Simulation summary

We ran r²SCAN on a neutral zirconium vacancy defect (site 1 of 3) in HfZr3NbN5 (space group #160) (30-atom cell) and found that its density of states within about 0.4 eV of the Fermi level is 0.316 states/eV per atom.
We ran r²SCAN on the (10-10) facet of YZrN2 (space group #166) (9.5 Å film) and found that its work function is 3.71 eV.
When the (110) facet of TaNbMoCr (space group #216) (4.4 Å film) is calculated with r²SCAN, the work function is 4.49 eV.
We ran LDA on Ag2Cu3 (space group #123) (remark: doubtful: it includes the strain energy of another functional's geometry) and found that its formation energy is 0.07 eV/atom.
We ran LDA on Sc2MnNi3 (space group #194) and found that its density of states within about 0.4 eV of the Fermi level is 0.894 states/eV per atom, its spin polarisation near the Fermi level is -19.64 % and its largest spin moment on one atom is 2.128 μB.
When the (001) facet of FeCu8 (space group #139) (5.3 Å film) is calculated with r²SCAN (remark: not the ground state), the density of states within about 0.2 eV of the Fermi level is 0.466 states/eV per atom and the largest spin moment on one atom is 3.321 μB.
When MgAgSn (space group #139) is calculated with LDA (remark: doubtful: it includes the strain energy of another functional's geometry), the formation energy is -0.14 eV/atom.
We ran PBEsol on the neutral lithium interstitial in MgLu2TiO6 (space group #14) (40-atom cell) and found that its net spin moment of the cell is 1 μB and its largest spin moment on one atom is 0.216 μB.
We ran r²SCAN on CoNi2Si6 (space group C2/m) and found that its lattice constant a is 5.337 Å, its lattice constant b is 5.340 Å, its lattice constant c is 8.455 Å, its density is 5.008 g/cm³, its mean distance to the nearest neighbour is 2.300 Å and its β of the conventional cell is 108.4 °.
When TiMnRhCo (space group #216) is calculated with AM05, the volume is 13.0 Å³/atom.
We ran r2SCAN+D3(BJ) on AgS2 (space group #69) and found that its volume is 20.6 Å³/atom.
We ran HSE06 on Ca3SnSe4 (space group P4/mmm) and found that its lattice constant a is 4.216 Å, its lattice constant c is 11.98 Å, its density is 4.328 g/cm³, its mean distance to the nearest neighbour is 2.977 Å and its shortest distance between two atoms is 2.970 Å.
When the (100) facet of MoPd3 (space group #139) (7.7 Å film) is calculated with LDA, the work function is 5.32 eV.
When the (110) facet of Ta2CN (space group #36) (12.4 Å film) is calculated with r²SCAN, the work function is 2.95 eV.
When MnCo3Al4 (space group #123) is calculated with HSEsol, the density of states within about 0.2 eV of the Fermi level is 0.205 states/eV per atom, the spin polarisation near the Fermi level is -3.77 % and the largest spin moment on one atom is 3.258 μB.
We ran PBEsol on the (100) facet of Ge9C (space group #44) (7.7 Å film) and found that its surface energy is 0.96 J/m2.
When the (10-10) surface of Rb2LiCrBr6 (space group P-3m1) (6.3 Å film) is calculated with r2SCAN+rVV10, the surface energy is 0.19 J/m2.
When sulfur on the oxygen site (site 3 of 7) in GeSi4O10 (space group #8) (1 in 20) is calculated with HSE06, the computed widest gap near the Fermi level is 5.540 eV and the computed gap between filled and empty levels is 5.540 eV.
When Ag2AlGaCl2Br6 (space group #1) is calculated with PBEsol+D3(BJ) (remark: doubtful: it includes the strain energy of another functional's geometry), the energy of mixing from AgGaClBr3 and AgAlClBr3 in the P1 structure is -0.295 meV/atom.
We ran HSE06 on a neutral aluminum vacancy defect (14-fold site) in Ru5CoAl6 (space group #123) (24-atom cell, from the pure elements) (remark: doubtful: it includes the strain energy of another functional's geometry) and found that its formation energy is 5.45 eV.
We ran PBEsol on the (101) facet of NiAlNO (space group #129) (6.3 Å film) and found that its electron affinity is 4.30 eV.
We ran MACE-MPA-0 (machine-learned potential) on bromine on the oxygen site (site 2 of 4) in RbEuS2O8 (space group #15) (1 in 32) and found that its substitution energy is 1.73 eV.
We ran SG4 on La substituting for Sc (site 2 of 4) in Sr3Sc4O9 (space group R3) (1 in 8) (remark: doubtful: it includes the strain energy of another functional's geometry) and found that its substitution energy is 0.79 eV.
We ran SevenNet-l3i5 (machine-learned potential) on Cr4AlGeC2 (space group #187) and found that its elastic constant C44 is 36.70 GPa, its Poisson's ratio (Hill average) is 0.357, its longitudinal speed of sound in a polycrystal is 5.837 km/s, its transverse speed of sound in a polycrystal is 2.756 km/s and its elastic Debye temperature is 413.3 K.